Calculated properties

Crystal; Symmetry; Functional; Result
ilmenite-type NiMnO3; -; r²SCAN+U; "pressure derivative of the highest mode frequency 4.4 cm-1/GPa; γ_i of the highest-frequency mode 1.35; minimum mode Grüneisen parameter for frequencies at or above 50 cm-1 0.77; K 206 GPa"
Zr4N3; C2/m; r²SCAN; "pressure derivative of the highest mode frequency 3.9 cm-1/GPa; γ_i of the highest-frequency mode 1.52; minimum mode Grüneisen parameter for frequencies at or above 50 cm-1 0.7; K 209 GPa"
Nd3GaO6; Cmc2_1; r²SCAN; "pressure derivative of the highest mode frequency 3.8 cm-1/GPa; γ_i of the highest-frequency mode 0.80; minimum mode Grüneisen parameter for frequencies at or above 50 cm-1 0.2; K 136 GPa"
Zn2Fe3RhO8; R-3m; r²SCAN+U; "pressure derivative of the highest mode frequency 5.0 cm-1/GPa; γ_i of the highest-frequency mode 1.45; minimum mode Grüneisen parameter for frequencies at or above 50 cm-1 -1.1; K 189 GPa"
Li4Ca2MgSi2N6; C2/m; r²SCAN; "pressure derivative of the highest mode frequency 5.0 cm-1/GPa; γ_i of the highest-frequency mode 0.61; minimum mode Grüneisen parameter for frequencies at or above 50 cm-1 -5.3; K 104 GPa"
GdCuO2; P6_3/mmc; r²SCAN; "pressure derivative of the highest mode frequency 6.9 cm-1/GPa; γ_i of the highest-frequency mode 1.14; minimum mode Grüneisen parameter for frequencies at or above 50 cm-1 -0.5; K 120 GPa"
RhSn2; I4/mcm; r²SCAN; "pressure derivative of the highest mode frequency 4.6 cm-1/GPa; γ_i of the highest-frequency mode 2.48; minimum mode Grüneisen parameter for frequencies at or above 50 cm-1 1.1; K 122 GPa"
B2AsP; I-42d; r²SCAN; "pressure derivative of the highest mode frequency 6.3 cm-1/GPa; γ_i of the highest-frequency mode 1.23; minimum mode Grüneisen parameter for frequencies at or above 50 cm-1 0.21; K 155 GPa"
ordered CdTe0.75Se0.25; R3m; r²SCAN+rVV10; "pressure derivative of the highest mode frequency 5.4 cm-1/GPa; γ_i of the highest-frequency mode 1.30; minimum mode Grüneisen parameter for frequencies at or above 50 cm-1 0.6; K 45 GPa"
FeIn2TeO8; Cmmm; r²SCAN+U; "pressure derivative of the highest mode frequency 6.6 cm-1/GPa; γ_i of the highest-frequency mode 1.35; K 161 GPa"
LaCuO3; R-3c; r²SCAN; "pressure derivative of the highest mode frequency 6.9 cm-1/GPa; γ_i of the highest-frequency mode 2.04; minimum mode Grüneisen parameter for frequencies at or above 50 cm-1 -1.18; K 176 GPa"
CuAsTe; Pnma; r²SCAN; "pressure derivative of the highest mode frequency 6.0 cm-1/GPa; γ_i of the highest-frequency mode 1.46; minimum mode Grüneisen parameter for frequencies at or above 50 cm-1 -1.1; K 60 GPa"